DFT results

Crystal & Symmetry & Method & Result \\
\hline
PbZnNiO$_4$ & Imma, orthorhombic & r2SCAN+U shifted to the HSE06 gap & calculated onset above band gap 1.02 eV; onset of direct absorption at 10 per μm 3.22 eV; direct absorption at 589 nm 0.13 per μm; efficiency of an ideal solar cell 0.5 μm thick by direct absorption 8.7 % \\
RhPBr$_2$ & P3m1, trigonal & r2SCAN+rVV10 & electron mass (in the ab plane) 0.46 m_e; electron mass (along c) 0.70 m_e \\
Au$_3$Sn$_2$Sb$_2$ & C2/m, monoclinic & r2SCAN+rVV10 & volume 24.5 Å³ per atom \\
EuCu & Pm-3m, cubic & r²SCAN & mean Bader charge (Eu) 1.11 e; mean Bader charge (Cu) -1.11 e \\